Compound; Case; Method; Remark; ω_harm [cm-1]; ν̃_harm with H replaced by ²H [cm-1]
β-Si3N4(0001) functionalized with NH2 at 6.0/nm² and NH at 6.0/nm²; "band of the free N-H stretch of hydrogen-bonded NH2 bonded to Hf and Si (the higher in wavenumber of 2 such; one mode per cell) at the reacting site before the step N-H* + N-Hf(NH2)3* → (N)2Hf(NH2)2* + NH3 (earlier: HfCl4 binds at N-H and loses Cl as HCl, then NH3 replaces the grafted group's Cl with NH2, releasing HCl (three times)), A_cell = 1.5 nm²"; r2SCAN+rVV10; such values missed their lab check in r2SCAN+rVV10; 3558; 2613